We ran HSE06 on r2SCAN geometries on an O atom (of a hydroxyl; neighbours In at 2.15 Å (which has 6 O), Zn at 2.25 Å (5 O), In at 2.31 Å (6 O); H at 0.975 Å; 0.97 Å from the defect) at interstitial H (charge -1; as a hydroxyl; nearest metals Ga at 2.7 Å, In at 2.8 Å, In at 2.8 Å, Zn at 2.9 Å and In at 2.9 Å) in glassy InGaZnO4 (remark: such values missed their lab check; a learned potential made the glass; it may ionize in a larger cell; metals trap two of the electrons, and in HSE06 such forms are almost never as stable as charge +1) and found that its quadrupole coupling C_Q of ¹⁷O is -5.75 MHz and its field-gradient asymmetry η is 0.53.